[SevenNet-l3i5 (machine-learned potential)] AgCuHgSiSe4 (I-4), Bi substituting for Hg, 1 in 4: energy of substitution = 0.1 eV
[DFT-PBEsol] Sr2MgZn (R3m), Cu substituting for Mg, 1 in 7: energy of substitution = -0.2 eV
[DFT (r2SCAN)] Li2Ba2ZrS5 (C2/m), Pt_Li, site fraction 1/6: energy of substitution = 3.2 eV
[DFT (r2SCAN)] TiAu4 (C2/m), Pb_Au, site fraction 1/24: energy of substitution = 2.0 eV
[DFT-PBEsol] yttrium indate (P63cm), Pd_In, site fraction 1/6: energy of substitution = 4.1 eV
[r2SCAN+D3(BJ)-ATM] AgCuPS4 (I-4), Ge_P, site fraction 1/5: energy of substitution = 0.7 eV
[hybrid DFT (HSE06)] YIr4B4 (P42/n), S_B, site fraction 1/16 (remark: doubtful: it includes the strain energy of another functional's geometry): energy of substitution = 1.2 eV
[SevenNet-l3i5 (machine-learned potential)] D03 Fe3Ga, In_Fe (next to 4 Fe and 4 Ga), site fraction 1/24: energy of substitution = 1.8 eV
[optB88-vdW] Hf6VAs2 (P31m), Nb_Hf (12-fold site), site fraction 1/18 (remark: doubtful: it includes the strain energy of another functional's geometry): energy of substitution = 0.0 eV
[MACE-MPA-0 (machine-learned potential)] La4BiAs2Se (P2/m), W_Bi, site fraction 1/4 (remark: doubtful): energy of substitution = 6.0 eV
[r2SCAN+SOC] Ba2PdAg3Sb4 (P-4m2), Cu_Ag (4-fold site), site fraction 1/12 (remark: doubtful: it includes the strain energy of another functional's geometry): energy of substitution = 0.0 eV
[DFT-PBEsol] PdAgZn2 (P4/mmm), Fe_Pd, site fraction 1/8: energy of substitution = 1.5 eV
[optB88-vdW] Hf5GaSb3 (P63/mcm), Bi_Sb, site fraction 1/12 (remark: doubtful: it includes the strain energy of another functional's geometry): energy of substitution = 0.9 eV
[DFT (r2SCAN)] ZrTiMoCu (F-43m), Ta_Ti, site fraction 1/8: energy of substitution = 0.3 eV
[DFT-PBEsol] MnP-type platinum monosilicide, Be_Pt, site fraction 1/16 (remark: doubtful): energy of substitution = 2.0 eV
[WC] HfZr2PtSe8 (P2/m), Te_Se (next to 2 Pt and 1 Zr), site fraction 1/16 (remark: doubtful: it includes the strain energy of another functional's geometry): energy of substitution = 0.4 eV